Computed values

- V_O–S pair near the orthorhombic Hf0.5Zr0.5O2(100)/amorphous SiO2 heterointerface, in o-Hf0.5Zr0.5O2, 0.7 Å away from interface 1: HISS (remark: one site in one model; the same calculation in HSE06 missed its lab check) transition level above valence band of orthorhombic Hf0.5Zr0.5O2 (+2/0) 3.17 eV
- V_O–N pair near the orthorhombic Hf0.5Zr0.5O2(100)/amorphous Al2O3 heterointerface, at a depth of 0.7 Å in amorphous Al2O3 from interface 1: HISS (remark: one site in one model; the passivant doesn't stay bonded at the defect; the same calculation in HSE06 missed its lab check) transition level above valence band of orthorhombic Hf0.5Zr0.5O2 (+5/+4) 1.85 eV, transition level above valence band of orthorhombic Hf0.5Zr0.5O2 (+5/+3) 1.97 eV